DFT results

At the PBEsol level, monoclinic TaTiCo4Al10 (space group C2/m) shows an average DOS within approximately ±0.4 eV of the Fermi level of 0.628 states/eV per atom, a Hill-averaged shear modulus GH of 65.28 GPa, a VRH Young's modulus of 169.3 GPa, a highest Gamma-point phonon wavenumber of the calculated cell of 441.1 cm⁻¹, a Poisson's ratio (Voigt–Reuss–Hill average) of 0.297 and a longitudinal wave velocity of the polycrystalline aggregate of 6.397 km s⁻¹. At the PBEsol level, monoclinic Co4Cu7Al (space group Cm) shows a lattice constant a of 12.98 Å, a cell parameter along the b axis of 2.516 Å and a c-axis length of 9.303 Å. According to r2SCAN, rhombohedral LaY2Ga6 (space group R-3m) has a ΔHf of -0.79 eV/atom. According to r2SCAN, the (101) surface of Ba2La4As3N2 (space group I4/mmm) (14.3 Å film) has an average DOS within approximately ±0.2 eV of the Fermi level of 0.326 states/eV per atom. At the r2SCAN level, the I(S) defect (site 2 of 2) in monoclinic Y4CSeS2 (space group P2/m) (1 in 8) shows a ΔE_sub of 2.16 eV. According to HLE17, a (001) film of ScIrAl2 (about 14 Å thick (on the ordered crystal's own axes)) has an E_vac − EF of 4.71 eV. At the r2SCAN level, Ta substituting for Ca in K2NiF4-type Ca2SiO4 (space group I4/mmm) (1 in 10) shows a total spin magnetic moment of the cell of 3 μB. At the PBEsol level, a (100) slab of orthorhombic Ti5Cu (space group Cmmm) (4.0 Å film) shows a γ_surf of 1.80 J m-2. According to HSE06, the neutral V(Ge) defect in tetragonal La2Fe2GeSi (space group P4mm) (24-atom cell) has an average DOS within approximately ±0.4 eV of the Fermi level of 0.621 states/eV per atom. According to rVV10, a neutral S-on-Se antisite (site 2 of 5) in TiPt3S3Se5 (space group Cm) (24-atom cell, from the pure elements) has a ΔEf of -0.25 eV. At the r2SCAN level, a (10-10) slab of trigonal WTiC2 (space group P31m) (5.9 Å film) shows a ⟨dNN⟩ of 1.976 Å, a separation of the film's two opposite outermost atomic planes of 4.931 Å and a closest atom–atom distance of 1.851 Å. According to BEEF-vdW, the neutral V(Rh) defect (11-fold site) in triclinic Mg5Rh4Ga2 (space group P-1) (33-atom cell, from the pure elements) (remark: doubtful: it includes the strain energy of another functional's geometry) has a ΔEf of 1.86 eV. At the v2-sregTM level, a (001) slab of Hf2PtAu (about 13 Å thick (on the ordered crystal's own axes), with Zr for the outermost Hf) shows an E_vac − EF of 3.08 eV. According to SevenNet-0 (machine-learned potential), rhombohedral LaTlSSe (space group R3m) has a ΔHf of -1.51 eV/atom. According to optB88-vdW, a (110) slab of cubic TiNb2Mo (space group Fm-3m) (6.8 Å film) (remark: doubtful: it includes the strain energy of another functional's geometry) has a γ_surf of 2.28 J m-2. At the PBEsol level, the C(N) defect in antiperovskite Co3CuN (1 in 8) shows a ΔE_sub of 0.85 eV. According to PBEsol, hexagonal HfMo2N3 (space group P6_322) has a volume per atom of 10.4 Å3/atom. At the MS-B86bl level, a (10-11) slab of IrRh2In4 (about 8 Å thick (on the ordered crystal's own axes), with Ga for the outermost In) shows an average DOS within approximately ±0.2 eV of the Fermi level of 0.501 states/eV per atom. At the PBEsol level, a (001) slab of tetragonal CaNi4Ge6 (space group I-42m) (8.7 Å film) shows a computed electronic band gap of 0.00 eV. According to LDA, a (110) slab of triclinic FeN4 (iron tetranitride) (space group P-1) (7.1 Å film) has an average DOS within approximately ±0.2 eV of the Fermi level of 0.604 states/eV per atom, a spin polarization near the Fermi level of -61.32 % and a largest atomic spin magnetic moment of 1.951 μB. According to PBEsol+DMFT, a neutral Hf vacancy (next to 8 Ru) in Hf3Ru2Ir (space group P4/mmm) (24-atom cell) has a maximum PM-phase persistent d-shell moment of 0.000 μB and an instantaneous d-shell moment (maximum over sites) of 1.457 μB. At the r2SCAN level, the Pb(Sn) defect (site 3 of 4) in tetragonal MgLa2Sn9 (space group P4/mmm) (1 in 18) shows an average DOS within approximately ±0.4 eV of the Fermi level of 0.470 states/eV per atom. At the r2SCAN level, a (10-11) slab of rhombohedral Ir2Pd3 (space group R-3m) (4.7 Å film) shows an E_vac − EF of 5.17 eV. According to MS-B86bl, a two-dimensional (2D) nanosheet of trigonal TaNbCSe2 (space group P3m1) (2 layers) (remark: doubtful) has an average DOS within approximately ±0.2 eV of the Fermi level of 0.222 states/eV per atom.